At the r2SCAN meta-GGA level, trigonal Al2 Ga1 N3 (space group No. 157) shows a lattice parameter a of 5.422 Å and a lattice parameter c of 5.059 Å.

At the BLYP level, silver incorporated on the tantalum sublattice (Ag_Ta) in hexagonal Ba4 O9 Ta2 (space group No. 176) (1 in every 4 substituted) (remark: doubtful: it includes the strain energy of another functional's geometry) shows a ΔE_sub of 12.61 eV.

According to SOGGA, a (11-20)-oriented surface of rhombohedral Ge4 S2 Sn1 Te3 (space group No. 160) (4.1 Å thick layer) (remark: doubtful: it includes the strain energy of another functional's geometry) has a γ_surf of 0.29 J m-2.

According to HISS, a (10-10)-oriented surface of rhombohedral In3 Se1 (space group No. 166) (6.8 Å thick layer) has a vacuum work function of 4.05 eV.

According to r²SCAN0, neutral antisite zinc on the tellurium sublattice (Zn_Te) (site 3 of 3) in rhombohedral Mg1 Se1 Te3 Zn3 (space group No. 160) (32-atom host supercell) has a computed largest gap near EF of 0.548 eV and a computed highest occupied to lowest unoccupied eigenvalue gap of 0.000 eV.

At the r²SCAN+D3(BJ) level, the (11-20) surface of Au3Ag2In4 (space group P3m1) (9.0 Å film) shows a computed energy band gap of 0.00 eV.

At the DFT (PBEsol) level, the (001) surface of Cr4AlTe8 (space group F-43m) (11.1 Å film) shows a γ_surf of 0.28 J m-2.

At the r2SCAN meta-GGA level, tetragonal Ag2 As2 Si1 (space group No. 122) shows an E_f of -0.02 eV atom⁻¹.

At the HSE06 hybrid DFT level, MgIn2SnO6 (space group R3) shows a computed largest gap near EF of 3.420 eV and a computed highest occupied to lowest unoccupied eigenvalue gap of 3.420 eV.

At the HISS level, a (110)-oriented surface of orthorhombic Cu1 Sc2 Se1 (space group No. 63) (10.8 Å thick layer) (remark: doubtful: it includes the strain energy of another functional's geometry) shows a γ_surf of 1.34 J m-2.

At the SevenNet-l3i5 (machine-learned potential) level, the (001) surface of Zr2Ag4Zn3 (space group Fmmm) (6.7 Å film) shows a γ_surf of 0.82 J m-2.

At the HSE06 hybrid DFT level, Pb substituting for Ag in CsAgTeS3 (space group P21/c) (1 in 4) shows a computed largest gap near EF of 0.796 eV and a computed highest occupied to lowest unoccupied eigenvalue gap of 0.000 eV. In experiments on undoped CsAgTeS3 (β-KAgTeS3 type), the band gap is 2.4 eV.

According to DFT (PBEsol), a (110)-oriented surface of orthorhombic As2 Ga1 K2 Li1 (space group No. 64) (14.4 Å thick layer) has an electron affinity of 2.52 eV.

According to r²SCANh, tetragonal Ca4 Ge1 Te5 (space group No. 79) has a median photon energy hν for optical transitions of 4.712 eV.

At the HSE06 hybrid DFT level, a (100)-oriented surface of tetragonal Ge1 Ru2 Ta1 (space group No. 139) (4.1 Å thick layer) shows a DOS within ~0.2 eV of EF of 0.654 states/eV per atom.

According to r2SCAN meta-GGA, a (10-10)-oriented surface of trigonal Bi1 La3 Se2 (space group No. 164) (7.6 Å thick layer) has an ionization energy of 2.97 eV.

At the vdW-DF2 level, W substituting for Mo in Mg2Mo3O8 (space group P63mc) (1 in 6) (remark: doubtful: it includes the strain energy of another functional's geometry) shows a ΔE_sub of -0.06 eV.

According to MS1, orthorhombic Al2 Mo2 Ta1 W3 (space group No. 25) has a mean atomic volume of 15.5 A^3/atom.

At the PBEsol+DMFT level, cubic Al1 Sn1 V6 (space group No. 200) shows a largest screened d-shell local moment in the paramagnetic phase of 0.435 μ_B and a maximum equal-time d-shell moment of 1.951 μ_B.

According to DFT-LDA, a (100)-oriented surface of tetragonal Fe1 La1 Si3 (space group No. 107) (8.3 Å thick layer) has a vacuum work function of 4.11 eV.

According to DFT (PBEsol), orthorhombic Ag6 Au1 (space group No. 69) has a mean atomic volume of 16.6 A^3/atom.

At the HISS+SOC level, monoclinic Ag3 Br6 Cl2 I1 (space group No. 12) (remark: doubtful: it includes the strain energy of another functional's geometry) shows an enthalpy of mixing ΔH_mix from the C2/m end members AgIBr2 and AgClBr2 of 2.467 meV atom⁻¹.

At the N12 level, a (010)-oriented surface of orthorhombic Al1 Cu1 Ni1 (space group No. 63) (5.9 Å thick layer) shows a computed energy band gap of 0.00 eV.

At the HSE06 hybrid DFT level, a (11-20)-oriented surface of trigonal At3 K1 Rb2 (space group No. 164) (5.2 Å thick layer) shows an electron affinity of 1.89 eV.